| compound | space group | case | theory | result |
|---|---|---|---|---|
| Lu2ScNi2 | P4/mbm | - | DFT (PBE) | calculated gap between filled and empty bands at the mesh's k-points, which can be wider than the band gap (0 if under 0.1 eV) 0.00 eV |
| LaYCr2O6 | R3 | +2% uniaxial strain along [0001], other dimensions held | DFT (PBE) | net magnetic moment 0.00 μB/atom |
| Bi2ScAlO6 | P4/mmm | at 16 GPa | r2SCAN meta-GGA | lattice constant a 3.836 Å; lattice constant c 7.540 Å; density 8.771 g/cm³; mean distance to the nearest neighbour 2.017 Å; shortest distance from Bi to its first shell of neighbours 2.647 Å; longest distance from Bi to its first shell of neighbours 2.732 Å |
| FeNiP2Br2 | Pm | -3.6% biaxial strain in the (001) plane | DFT-LDA | calculated band gap 0.00 eV |